First-principles data

a-Al<sub>2</sub>O<sub>3</sub> with a surface OH coverage of 7.2 per nm², reaction WF6 → WF5* + F* at a full inhibitor layer of aniline (bound by aniline + OH* → C6H6N* + H2O; 4.5 per nm²), less one molecule per cell,, 1.11 nm² supercell, gas pressure 10 Pa by transition-state theory on HSE06-D3(BJ)//r2SCAN+rVV10 (remark: not checked against measurements; an unconfirmed saddle; its electronic state is in doubt; one patch of a glass that a learned potential made; the slab has a lower form; with estimated vibrations) => log10 of the surface reaction rate constant relative to the adsorbed state, k in s⁻¹, T = 400 °C -1.2
amorphous Si3N4 with 4.3 NH2 and 4.3 NH per nm², reaction N-H* + Mo(MeCp)(CO)2(NO) → N-Mo(CO)2(NO)* + MeCpH (Mo(MeCp)(CO)2(NO) = dicarbonyl(methylcyclopentadienyl)(nitrosyl)molybdenum) at a full inhibitor layer of acetic acid (bound by AcOH + NH2* → C2H3O2* + NH3; 4.3 per nm²), 1.16 nm² cell, gas at 10 Pa by transition-state theory on rev-vdW-DF2//r2SCAN+rVV10 (remark: not checked against measurements; its edge-sharing tetrahedra may be unusually reactive; one patch of a glass that a learned potential made; the slab has a lower form; with estimated vibrations) => log10 of the surface reaction rate constant relative to the adsorbed state, k in s⁻¹, T = 250 °C -14.0
a-SiO<sub>2</sub> with a surface OH coverage of 4.1 per nm², reaction Ru(tmm)(CO)3 → Ru(tmm)(CO)2* + CO (Ru(tmm)(CO)3 = tricarbonyl(trimethylenemethane)ruthenium) at a full inhibitor layer of 2,2,6,6-tetramethyl-3,5-heptanedione (enol) (bound by Hthd + OH* → C11H19O2* + H2O; 1.4 per nm²), less one molecule per cell,, 1.45 nm² supercell, gas pressure 10 Pa by transition-state theory on rev-vdW-DF2//r2SCAN+rVV10 (remark: not checked against measurements; from a constrained structure, not a true saddle; one patch of a glass that a learned potential made; the constraint may raise the top; the slab has a lower form; with estimated vibrations) => log10 of the surface reaction rate constant relative to the adsorbed state, k in s⁻¹, T = 250 °C -9.8
a-HfO<sub>2</sub> with a surface OH coverage of 6.7 per nm², reaction O-[C3H7Cl2Si]* + Hf(NMe2)4 → O-Hf(NMe2)3* + [C3H7Cl2Si]NMe2* (Hf(NMe2)4 = tetrakis(dimethylamido)hafnium) at a full inhibitor layer of trichloro(propyl)silane (bound by Si(nPr)Cl3 + H* → SiC3H7Cl2* + HCl; 2.5 per nm²), less one molecule per cell,, 1.19 nm² supercell, gas pressure 10 Pa by transition-state theory on ωB97M-V//r2SCAN+rVV10 (remark: not checked against measurements; a higher saddle may lie on the way; an unconfirmed saddle; one patch of a glass that a learned potential made; with estimated vibrations) => log10 of the surface reaction rate constant relative to the adsorbed state, k in s⁻¹, T = 250 °C 3.9
clean Ru(0001) surface, reaction [C6H13S]* + Hf(NMe2)4 → NMe2* + [C6H13S]Hf(NMe2)3 (Hf(NMe2)4 = tetrakis(dimethylamido)hafnium) at a full inhibitor layer of hexanethiol (bound by HexSH → C6H13S* + ½ H2; 5.7 per nm²), less one molecule per cell,, 1.57 nm² supercell, gas pressure 10 Pa by transition-state theory on rev-vdW-DF2//r2SCAN+rVV10 (remark: not checked against measurements; from a constrained structure, not a true saddle; with estimated vibrations) => log10 of the surface reaction rate constant relative to the adsorbed state, k in s⁻¹, T = 250 °C -40.6